Task: estimate the PET-MAD-S 1.6 (machine-learned potential) result for a neutral Ga vacancy in MgLaGa2Al (I-4m2) (25-atom cell, from the pure elements).
Answer: formation energy 1.28 eV

Q: What does DFT (PBEsol) give for monoclinic Mg<sub>2</sub>CdZnTe<sub>4</sub> (Cm)?
A: The enthalpy of formation is -0.59 eV per atom.